rSCAN run on MgCu₂GeSe₄ (I4̄2m) (remark: doubtful: it includes the strain energy of another functional's geometry) finished: formation energy per atom = -0.58 eV/atom
PET-OMat-S (machine-learned potential) run on CrRu₂MgZn (Pmmn) finished: V/N = 14.4 Å³ per atom
r²SCAN+D3(BJ) run on XeF₄ (I4/m), pressure: 2 GPa (remark: without LO-TO splitting) finished: highest-frequency Γ mode without LO–TO splitting = 538 cm-1
LDA run on RuCo₅Cu₂ (P6̄m2) finished: magnetic moment = 0.94 Bohr magnetons per atom
DD-RSH-CAM run on C₄H₁₂F₄O₂S₂Pb₂ (P1̄), pressure: 4.5 GPa finished: calculated smallest valence-to-conduction band gap at the same k-point = 6.828 eV
PET-OMat-S (machine-learned potential) run on WAu₄ (R3̄m) finished: modulus of rigidity (Hill average) = 12.07 GPa, VRH-averaged elastic modulus E = 35.32 GPa, single-crystal elastic constant C11 = 200.7 GPa, single-crystal elastic constant C12 = 186.2 GPa, single-crystal elastic constant C13 = 119.2 GPa, single-crystal elastic constant C33 = 183.3 GPa
mBJ run on AlVO₄ (Cmcm) finished: calculated energy gap = 4.00 eV
HSE06 run on PdAg (Pmmn) finished: V/N = 16.2 Å³ per atom
r2SCAN run on Na₃CrH₆ (C2/m), biaxially strained by -1% in the (001) plane finished: magnetic moment = 0.30 Bohr magnetons per atom
MACE-MPA-0 (machine-learned potential) run on VPd₇ (Fm3̄m) finished: modulus of rigidity (Hill average) = 62.33 GPa, VRH-averaged elastic modulus E = 165.8 GPa, single-crystal elastic constant C11 = 207.4 GPa, single-crystal elastic constant C12 = 139.7 GPa, single-crystal elastic constant C44 = 93.75 GPa, ν_VRH = 0.330
PBEsol+D3(BJ) run on AlAsSiS (P3m1), biaxially strained by +1% in the (0001) plane finished: E_onset (α = 10 μm⁻¹) = 2.215 eV, reflectivity R(λ = 589 nm) = 33.71 %, index of refraction at 589 nm = 3.727, k (589 nm) = 0.379, index of refraction at 193 nm = 1.614, k (193 nm) = 2.927
HSE06+D3 run on SnTe2 (P21/c) finished: calculated energy gap = 1.03 eV
SG4 run on Cs₃K₃As₂ (R3̄m) finished: formation energy per atom = -0.09 eV/atom
r2SCAN run on Sn2Ta2O7 (C2/m), +3% biaxial strain in the (001) plane, other dimensions held finished: average nearest-neighbor distance = 1.954 Å, shortest bond length from Ta to its first coordination sphere = 1.871 Å, largest Ta–ligand distance in the first coordination shell = 1.983 Å
MACE-MPA-0 (machine-learned potential) run on Ta₂CoAl₃ (P6₃/mmc) finished: compression modulus = 187 GPa
PET-OMat-S (machine-learned potential) run on As₂S₂Se (Immm) (remark: without LO-TO splitting) finished: highest-frequency Γ mode without LO–TO splitting = 269 cm-1